{"compound": "bare W(110)", "system": "reaction Si(OH)(OtBu)3 → C12H27O4Si* + H* (by C-H scission; Si(OH)(OtBu)3 = tris(tert-butoxy)(hydroxy)silane), 1.13 nm² cell", "method": "r2SCAN+rVV10", "remark": "crowded by its periodic images", "Bader charge of the reacting W atom at the transition state [e]": 0.24, "Bader charge of the reacting C atom at the transition state [e]": -0.24, "Bader charge of the reacting H atom at the transition state [e]": -0.14}